DFT results

When Sr7H12At2 (P-6, #174) is calculated with r2SCAN shifted to the HSE06 gap with spin–orbit coupling, the ordinary refractive index at 589 nm is 2.14 and the real part of the refractive index for E ∥ c at 589 nm is 2.10.
We ran r2SCAN+rVV10 on PmNa2RbI6 (R3, #146) and found that its conduction-band effective mass is 9.70 mₑ.
When Al4Ga2IrLa (P4/mmm, #123) is calculated with r²SCAN, the heat of formation is -0.7 eV atom⁻¹.
We ran r2SCAN+rVV10 on C12H8F12I2N2 (P-1, #2) and found that its heat of formation is -0.7 eV atom⁻¹.
When InBO2 (P41) is calculated with r²SCAN, the band-gap shift per unit pressure is -116 meV/GPa, the calculated change in band gap per unit volumetric strain is 2.08 eV, the calculated derivative of the smallest direct gap with respect to ln V is 2.11 eV and the bulk modulus is 18.0 GPa.
When BaZr4(AsO4)6 (R-3) is calculated with r²SCAN, the Ba-site Vzz is -23.2 ×10²¹ V/m², the EFG asymmetry parameter η at the Ba site is 0.00, the Ba quadrupolar coupling magnitude is 132 MHz, the highest nuclear quadrupole resonance frequency of barium is 66.1 MHz, the As-site Vzz is 1.72 ×10²¹ V/m² and the EFG asymmetry parameter η at the As site is 0.53.
We ran r2SCAN+U on V3O5F (Amm2) and found that its occupation n_3d per V atom is 3.0, its normalized first moment of the occupied V 3d projected density of states about the VBM is -3.41 eV, its occupation n_2p per O atom is 4.9, its normalized first moment of the occupied O 2p projected density of states about the VBM is -4.33 eV, its occupation n_2p per F atom is 5.6 and its normalized first moment of the occupied F 2p projected density of states about the VBM is -6.11 eV.
When Zr3SnN (Cmcm) is calculated with r²SCAN, the elastic tensor component C11 is 213 GPa, the elastic tensor component C12 is 117 GPa, the elastic tensor component C13 is 121 GPa, the elastic tensor component C22 is 168 GPa, the elastic tensor component C23 is 104 GPa and the elastic tensor component C33 is 252 GPa.